DFT results

intermediate complex in the ligand exchange VCl4 + AlI3 → VCl3I + AlClI2 in the gas phase, doublet, with both the old and the new bonds, off the path / ωB97X-D3(BJ) / V-Cl distance (bond that the reaction breaks) 2.31 Å / V-Cl Mayer bond order (bond that the reaction breaks) 0.73 / Al-I distance (bond that the reaction breaks) 2.54 Å / Al-I Mayer bond order (bond that the reaction breaks) 0.82 / V-I distance (bond that the reaction forms) 2.82 Å / V-I Mayer bond order (bond that the reaction forms) 0.63